Crystal & Symmetry & System & Method & Remark & Result \\
\hline
MgLu$_3$Rh$_3$Cu$_2$ & Amm2, #38 & +1.6% (001) biaxial strain, out-of-plane dimension fixed & PET-OMat-S (machine-learned potential) & - & energy relative to the unstrained cell 6.293 meV/atom; mean in-plane stress, positive in tension 3.329 GPa \\
ZrIrCo & Imma, #74 & -1.5% (010) biaxial strain, out-of-plane dimension fixed & PET-OMat-S (machine-learned potential) & - & energy relative to the unstrained cell 10.54 meV/atom; mean in-plane stress, positive in tension -7.596 GPa \\
ordered HgSe$_{0.8}$Te$_{0.2}$ & P3m1, #156 & uniaxially strained by -1.5% along [0001], zero transverse strain & PBEsol & - & energy relative to the unstrained cell 1.753 meV/atom; uniaxial stress, positive in tension -1.220 GPa \\
CoNi$_5$ & P4/mmm, #123 & biaxially strained by +0.5% in the (001) plane & PET-OMat-S (machine-learned potential) & - & energy relative to the unstrained cell 0.428 meV/atom; mean in-plane stress, positive in tension 1.255 GPa \\
CoNi$_4$ & R$\bar{3}$m, #166 & uniaxially strained by +2.4% along [0001], zero transverse strain & SevenNet-l3i5 (machine-learned potential) & - & energy relative to the unstrained cell 7.552 meV/atom; uniaxial stress, positive in tension 9.130 GPa \\
Sr$_4$Li$_3$AgTe$_4$F$_4$ & I$\bar{4}$2m, #121 & under uniaxial strain of -3% in the [110] direction & PBEsol & - & energy relative to the unstrained cell 4.469 meV/atom; uniaxial stress, positive in tension -2.228 GPa \\
Ta$_4$AlW$_5$ & P4/mmm, #123 & biaxially strained by +2.4% in the (100) plane & EAM (force field) & - & energy relative to the unstrained cell 13.96 meV/atom; mean in-plane stress, positive in tension 3.263 GPa \\
ordered Mo$_{1.5}$W$_{1.5}$Si & R32, #155 & +2% (0001) biaxial strain, out-of-plane dimension fixed & SevenNet-l3i5 (machine-learned potential) & - & energy relative to the unstrained cell 19.43 meV/atom; mean in-plane stress, positive in tension 9.772 GPa \\
9R-barium metasilicate & - & biaxially strained by +1.5% in the (0001) plane & r2SCAN & doubtful: two programs disagree under PBEsol & energy relative to the unstrained cell 5.336 meV/atom \\
CaPdPO$_6$ & P312, #149 & biaxially strained by -3.6% in the (0001) plane & r2SCAN+rVV10 & - & energy relative to the unstrained cell 36.02 meV/atom; mean in-plane stress, positive in tension -14.21 GPa \\
Sc$_3$CoIn & P6$_3$/mmc, #194 & under uniaxial strain of -0.8% in the [1$\bar{1}$00] direction & MACE-MPA-0 (machine-learned potential) & - & energy relative to the unstrained cell 0.324 meV/atom; uniaxial stress, positive in tension -0.633 GPa \\
ZrIrNiSn & R3m, #160 & under uniaxial strain of -2.4% in the [11$\bar{2}$0] direction & PET-MAD-S 1.6 (machine-learned potential) & - & energy relative to the unstrained cell -4.520 meV/atom; uniaxial stress, positive in tension -1.450 GPa \\
Pb$_5$HgSe$_6$ & C2/m, #12 & biaxially strained by +0.75% in the (001) plane & PET-OMAD-S (machine-learned potential) & - & energy relative to the unstrained cell 0.482 meV/atom; mean in-plane stress, positive in tension 0.372 GPa \\
Pd$_5$ZnBi & P4/mmm, #123 & biaxially strained by +1% in the (001) plane & PET-MAD-S 1.6 (machine-learned potential) & - & energy relative to the unstrained cell 0.911 meV/atom; mean in-plane stress, positive in tension 0.828 GPa \\
lutetium(III) fluoride & Pm$\bar{3}$m, #221 & under uniaxial strain of +2.4% in the [001] direction & WC & - & energy relative to the unstrained cell 7.155 meV/atom; uniaxial stress, positive in tension 4.929 GPa \\
half-Heusler YNiBi & F$\bar{4}$3m, #216 & +2% (001) biaxial strain, out-of-plane dimension fixed & r2SCAN & - & energy relative to the unstrained cell 11.35 meV/atom; mean in-plane stress, positive in tension 3.977 GPa \\